First-principles data

ordered Zr0.25Ti0.75N (C2/m, no. 12), +1% biaxial strain in the (010) plane
functional: PBE
longest distance from Ti to its first shell of neighbours: 2.274 Å
strain normal to the (010) plane: -0.637 %